Computed values

Ga4InAs2Sb3 (Imm2) was studied in PBEsol, where its G_VRH equals 31.16 GPa, its E_VRH equals 78.58 GPa, its Poisson's ratio νH in the Hill approximation equals 0.261, its hardness (Vickers, empirical estimate) equals 4.705 GPa, its longitudinal wave speed cL in a polycrystal equals 4.168 km/s and its transverse sound velocity vt of the polycrystalline aggregate equals 2.370 km/s.

Al5As2Sb3 (R-3m) was studied in MACE-MPA-0 (machine-learned potential), where its G_VRH equals 28.65 GPa, its E_VRH equals 74.25 GPa, its elastic stiffness coefficient c11 equals 95.53 GPa, its elastic stiffness coefficient c12 equals 39.07 GPa, its elastic stiffness coefficient c13 equals 47.28 GPa and its elastic stiffness coefficient c33 equals 86.72 GPa.